| crystal | space group | experiment | functional | result |
|---|---|---|---|---|
| PbCrO4 | P21/c | band gap 2.3 eV | hybrid DFT (HSE06) | computed least direct gap 3.05 eV |
| HgZn2O3 | Pc | - | r²SCAN+rVV10 | computed least direct gap 1.13 eV |
| CaMgBO$_3$F | Pnma | - | hybrid DFT (HSE06) | computed least direct gap 6.40 eV |
| ZnCdS$_2$ | Pna2$_1$ | - | hybrid DFT (HSE06) | computed least direct gap 2.66 eV; density 4.45 g/cm³; energy above competing phases 6 meV/atom |